interstitial H in amorphous In-Hf-Zn oxide (In:Hf:Zn = 3:1:2), 145-atom sample no. 1, Fermi level at the conduction band minimum, against ½H2 by HSE06 (remark: a learned potential made the glass; not checked against measurements) → formation energy at the most stable site (charge +1) -0.79 eV, formation energy at the most stable site (charge -1, counting only the hydride at -1) 0.13 eV, formation energy at the most stable site (charge -1, as a hydroxyl beside two trapped electrons) -0.66 eV
the aqueous conversion of [Hg(C2H7NO)2]²⁺ (roughly seesaw, singlet, ligand bound by 2 alcohol OH and 2 amine N, protonated at coordinated alcohol O ×2) to [Hg(C2H7NO)2(H2O)]²⁺ (seesaw, singlet, ligand bound by 1 alcohol OH and 2 amine N, protonated at alcohol O and coordinated alcohol O), balanced by liquid water; ligand, in any protonation state: ethanolamine by LC-ωPBE-D3(BJ)/SMD//B3LYP-D4 with no outer waters (remark: not checked against measurements) → standard Gibbs energy change at 25 °C 17.6 kJ/mol
aqueous reaction HF + C6H5F3Si (SMILES F[Si](F)(F)c1ccccc1) → SiF4 + C6H6 (SMILES c1ccccc1), 1 M undissociated species in pure water, implicit solvent only by ωB97M-V/C-PCM//B3LYP-D4 (remark: checked against only a few measurements) → Gibbs energy of reaction at 25 °C -114.3 kJ/mol
ferroelectric orthorhombic HfO<sub>2</sub>, complex formed by substitutional F on the O site and substitutional Y on the Hf site, ground-state configuration in each charge state by HSE06 (remark: not checked against measurements) → transition level above the valence band top at a hydrostatic volume change of -1.5% (0/-2) 5.689 eV, transition level above the valence band top at a hydrostatic volume change of +1.5% (0/-2) 5.599 eV, transition level above the valence band top at -2% biaxial strain in the (001) plane (0/-2) 5.586 eV, transition level above the valence band top at +2% biaxial strain in the (001) plane (0/-2) 5.629 eV, transition level above the valence band top at -1% strain under uniaxial stress along [100] (0/-2) 5.623 eV, transition level above the valence band top at +1% strain under uniaxial stress along [100] (0/-2) 5.657 eV
InP (space group F-43m, no. 216), Cu_i at the P core of the perfect 60° dislocation, Burgers vector 1/2⟨110⟩, line along ⟨110⟩, glide plane (111), core structure: glide set, with a 5/7 ring and a single period, one defect per 16.7 Å of line by HSE06 on r²SCAN geometries (remark: not checked against measurements) → most stable charge state (at the core, Fermi level 63% of the way up the gap) 1 e, most stable charge state (in the bulk, Fermi level 63% of the way up the gap) 1 e
Sn monomer on Ag(100) by transition-state theory on r²SCAN+rVV10 (remark: this method missed its lab check on barriers) → rate per path of hopping in the easiest direction (25 °C) 100 s⁻¹, rate per path of hopping in the easiest direction (100 °C) 12000 s⁻¹, rate per path of hopping in the easiest direction (250 °C) 2.9e+06 s⁻¹, rate per path of hopping in the easiest direction (400 °C) 6e+07 s⁻¹
Ta (space group Im-3m, no. 229), Ru randomly substituted for Ta, 12.0 defects per 100 lattice sites by LDA on PBEsol geometries → density of states at the Fermi level 0.94 states/(eV atom)
Cu<sub>2</sub>O(111) (clean surface), C atom (bonded to H and 2 C) of intact adsorbed acetylacetone (enol), surface coverage 0.81 nm⁻² by PBEsol ΔSCF on r²SCAN+rVV10 geometries (remark: its lab check passed, but had no case like this; another termination may be more stable; the surface is metastable, as it has a lower form; includes a rearrangement of the slab; less sure, as electrons probably drifted into a level that the hole pulls down) → core-level C 1s binding energy (from the vacuum level of the adsorbate-free surface, calibrated to one measured line) 290.17 eV
Si₂Ge≡Ge• centre near the SiO<sub>2</sub>/relaxed Si<sub>0.5</sub>Ge<sub>0.5</sub>(001) interface, 0.5 Å into the Si0.5Ge0.5 from interface 2, total charge -1, reaction: Ge-H + H in a bond of the channel → bare Ge + H2 by HSE06 + transition-state theory with a kT/h prefactor (remark: one path at one site in one model; the bonds that change differ from those named; may include a change elsewhere in the stack; this method missed its lab check) → log10 of the zero-point-corrected forward rate per second (at 125 °C) 1.2, log10 of the zero-point-corrected forward rate per second (at 400 °C) 6.2, log10 of the zero-point-corrected reverse rate per second (at 125 °C) -5.7, log10 of the zero-point-corrected reverse rate per second (at 400 °C) 2.1
N<sub>5</sub>Ta<sub>4</sub> (space group I4/m, no. 87), bound H–vacancy pair, with the vacancy on the N site,, symmetry-distinct N site of lowest energy, H–Ta coordination number 5, vacancy creation included, H<sub>2</sub> gas and elemental N as reservoirs by PBEsol on rescaled r²SCAN geometries (remark: not checked against measurements) → solution energy (without zero-point energy) 2.66 eV, solution energy (with zero-point energy from r2SCAN) 2.70 eV
N vacancy near the interface of SiO<sub>2</sub> on polar Al<sub>0.25</sub>Ga<sub>0.75</sub>N surfaces, 5.9 Å into the Al0.25Ga0.75N from interface 2, the N face, (000-1), of Al0.25Ga0.75N against SiO2, total charge +1, reaction: the N vacancy + H2 → 2 H on its cations by HISS (remark: one path at one site in one model; the H2 is bound to the site; the start is hardly a minimum; not checked against measurements) → forward barrier 0.04 eV, reaction energy (final less initial state) -2.42 eV
zinc-blende AsGa (space group F-43m, no. 216), complex formed by a Ga-on-As antisite defect and substitutional N on the As site, charge +1, spin 1/2, about C1 symmetry, nucleus: As with 4 Ga at 2.44 to 2.47 Å, 4.16 Å from the atom with the most spin by HSE06 (remark: the isotropic part lacks core polarization; in a test radical the isotropic part was over 25% off the all-electron value) → isotropic ⁷⁵As hyperfine coupling a 15.5 MHz, axial ⁷⁵As hyperfine coupling b (A∥ = a + 2b) 17.6 MHz